Simulation summary

Crystal  System  Theory  Remark  Result
β-Si3N4(0001) with 6.0 F and 6.0 NH per nm²  N atom (in C2H6N; bonded to 2 C, and to Si of the surface) of reacted Zr(NMe2)4 (split into C6H18FN3Zr (with F from the slab, with no bond to the surface) and C2H6N (on Si)), coverage 0.67 per nm²  r2SCAN+rVV10  other products may be lower  d(N–C) 1.45 Å; adsorbate–surface N–Si bond length 1.71 Å; height h above the top non-H atom of the adsorbate-free slab 0.3 Å
amorphous SiO2 with a surface fluorine density of 4.1 nm⁻²  N atom (bonded to 2 C and Hf, and to Si of the surface) of intact adsorbed HfCp(NMe2)3, coverage 0.69 per nm²  r2SCAN+rVV10  one small patch, and a learned potential made the glass; the surface is metastable, as it has a lower form  d(N–C) 1.49 Å; d(N–Hf) 2.37 Å; adsorbate–surface N–Si bond length 1.86 Å; height h above the top non-H atom of the adsorbate-free slab 0.6 Å
bare (100)-oriented germanium surface with asymmetric dimers in a primitive (2×2) pattern  N atom (in C2H6N; bonded to 2 C, and to Ge of the surface) of the adsorbed product of the step Zr(NMe2)4 → Zr(NMe2)3* + NMe2*, coverage 0.78 per nm²  r2SCAN+rVV10  the product may have lower forms  d(N–C) 1.45 Å; adsorbate–surface N–Ge bond length 1.88 Å; height h above the top non-H atom of the adsorbate-free slab 1.3 Å
α-Al2O3  O-site C next to O-site N, charge +1, C1 symmetry  r²SCAN  the ground state's spin is unsure  N–C bond length at the defect 1.383 Å; net integrated spin magnetization 2 μB
hydroxylated monoclinic HfO2(-111) surface (2.3 terminal OH/nm², 2.3 bridging OH/nm²)  N atom (in C9H17N2Zr; bonded to 2 C and Zr, and to Hf of the surface; one of 2 alike) of the adsorbed product of the step O-H* + ZrCp(NMe2)3 → O-Zr(C5H5)(NMe2)2* + HNMe2, coverage 0.76 per nm²  r2SCAN+rVV10  the product may have lower forms  d(N–C) 1.47 Å; d(N–Zr) 2.24 Å; adsorbate–surface N–Hf bond length 2.36 Å; height h above the top non-H atom of the adsorbate-free slab 0.6 Å
bare MgO(100)  N atom (bonded to 2 C and Zr) of intact adsorbed Zr(NMe2)4, coverage 0.71 per nm²  r2SCAN+rVV10  -  d(N–C) 1.45 Å; d(N–Zr) 2.11 Å; height h above the top non-H atom of the adsorbate-free slab 4.7 Å
adsorbate-free Mo (110) facet  N atom (bonded to C and Mo, and to Mo of the surface; one of 2 alike) of intact adsorbed Mo(NtBu)2(NMe2)2, coverage 0.65 per nm²  r2SCAN+rVV10  at best metastable, as a reacted form is lower  d(N–C) 1.48 Å; d(N–Mo) 2.07 Å; adsorbate–surface N–Mo bond length 1.97 Å; height h above the top non-H atom of the adsorbate-free slab 2.3 Å
silicon (100) surface (2×1) whose dimers each carry one hydrogen atom and one OH group, with all the groups on the same side of the row  N atom (in a molecule with no bond to the surface; bonded to 2 C and Hf; one of 3 alike) of intact adsorbed HfCp(NMe2)3, coverage 0.85 per nm²  r2SCAN+rVV10  the surface is metastable, as it has a lower form  d(N–C) 1.45 Å; d(N–Hf) 2.03 Å; height h above the top non-H atom of the adsorbate-free slab 4.6 Å
clean bixbyite In2O3(111) surface  N atom (bonded to 2 C and Hf, and to In of the surface; one of 2 alike) of intact adsorbed HfCp(NMe2)3, coverage 0.56 per nm²  r2SCAN+rVV10  at best metastable, as a reacted form is lower  d(N–C) 1.47 Å; d(N–Hf) 2.27 Å; adsorbate–surface N–In bond length 2.32 Å; height h above the top non-H atom of the adsorbate-free slab 1.3 Å
hydroxyl-covered wurtzite-type ZnO(0001) bearing 5.6 bridge-bonded OH groups per square nanometer  N atom (in C2H7GaNO; bonded to 2 C and Ga, and to Zn of the surface) of the adsorbed product of the step O-Ga(NMe2)2* + H2O → O-Ga(NMe2)(OH)* + HNMe2 (earlier: Ga(NMe2)3 monomer binds at O-H and loses NMe2 as HNMe2), coverage 0.92 per nm²  r2SCAN+rVV10  the slab has an unscreened polarization field; the product may have lower forms  d(N–C) 1.47 Å; d(N–Ga) 1.98 Å; adsorbate–surface N–Zn bond length 2.03 Å; height h above the top non-H atom of the adsorbate-free slab 0.9 Å